## cubic antiperovskite Mg₃SbN
r2SCAN results
G-modulus: 68.5 GPa
Young's modulus of elasticity: 162 GPa

## TiCr2H6 in Immm
r2SCAN results
G-modulus: 63 GPa
Young's modulus of elasticity: 155 GPa

## NdCr₂B₆ in Immm
PBE results
G-modulus: 180 GPa
Young's modulus of elasticity: 430 GPa

## sodium aluminum molybdate in P3̄m1
r2SCAN results
G-modulus: 31.8 GPa
Young's modulus of elasticity: 81 GPa

## BaMg₂F₆ in P4/mmm
r2SCAN results
G-modulus: 29 GPa
Young's modulus of elasticity: 77 GPa

## EuCo₂Si₂ in I4/mmm
PBE results
G-modulus: 82.7 GPa
Young's modulus of elasticity: 199 GPa

## titanite-type CaSi2O5 in C2/c
r2SCAN results
G-modulus: 77 GPa
Young's modulus of elasticity: 201 GPa

## Sr₄Bi₂O in I4/mmm, treated as non-magnetic
r2SCAN results
G-modulus: 29 GPa
Young's modulus of elasticity: 70 GPa

## VMo₃Ni₂B₄ in Pmm2
r2SCAN results
G-modulus: 202 GPa
Young's modulus of elasticity: 497 GPa

## YNi₂Si₂ in I4/mmm
r2SCAN results
G-modulus: 78 GPa
Young's modulus of elasticity: 199 GPa

## In₃GaAl₂O₉ in Cm
r2SCAN results
G-modulus: 90.4 GPa
Young's modulus of elasticity: 236 GPa

## CsPbAs in P6₃mc
r2SCAN+rVV10 results
G-modulus: 14 GPa
Young's modulus of elasticity: 34 GPa

## TiVB₄ in Immm
r2SCAN results
G-modulus: 262.9 GPa
Young's modulus of elasticity: 599 GPa

## Ba2CoRhN2 in P-3m1
r2SCAN+rVV10 results
G-modulus: 25 GPa
Young's modulus of elasticity: 66 GPa

## YCo2B6 in Immm
r2SCAN results
G-modulus: 151 GPa
Young's modulus of elasticity: 375 GPa

## TlHgSbTe₃ in Cc
r2SCAN+rVV10 results
G-modulus: 12.6 GPa
Young's modulus of elasticity: 31.7 GPa